r2SCAN meta-GGA gives a (110) film of Ba3Ga2 (about 12 Å thick) a work function of 2.3 eV.
r2SCAN meta-GGA predicts that a two-dimensional crystal of monoclinic VMoS4 (space group Cm, monoclinic) (thickness of 2 layers) has a work function of 6.2 eV.
r²SCAN+SOC gives a (11-20) slab of rhombohedral WRbCl6 (space group R-3m, rhombohedral) (slab thickness = 4.7 Å) a work function of 5.3 eV.
SOGGA gives a (110) slab of tetragonal Bi4Y5S (space group I4/m, tetragonal) (slab thickness = 20.4 Å) a work function of 3.8 eV.
HSE06 hybrid DFT gives a (110) film of SrSc4Zn5 (about 7 Å thick (on the ordered crystal's own axes)) a work function of 3.6 eV.
DFT (PBEsol) gives a (110)-cut slab of MgCa2Ba (slab thickness of about 12 Å, indexed in the ordered cell, Ca atoms nearest the surface replaced with Li) a work function of 2.7 eV.
r²SCAN+SOC predicts that a (001) slab of tetragonal Sc4BBi2 (space group I4/mmm, tetragonal) (slab thickness = 7.5 Å) has a work function of 2.9 eV.
r2SCAN meta-GGA gives a (100) slab of orthorhombic WRuO5 (space group Pmma, orthorhombic) (slab thickness = 7.7 Å) a work function of 4.6 eV.
r²SCAN+SOC gives a (110) slab of tetragonal CuIrTi4 (space group P4/mmm, tetragonal) (slab thickness = 6.4 Å) a work function of 4.0 eV.
r2SCAN meta-GGA predicts that a (110) slab of tetragonal GaNiV (space group I4mm, tetragonal) (slab thickness = 11.3 Å) has a work function of 4.5 eV.
DFT-LDA predicts that a (110) slab of cubic FeTa (space group Pm-3m, cubic) (slab thickness = 6.4 Å) has a work function of 4.8 eV.
MS0 predicts that the (100) surface of KRh2As2 (space group I4/mmm) (7.9 Å film) has a work function of 4.1 eV.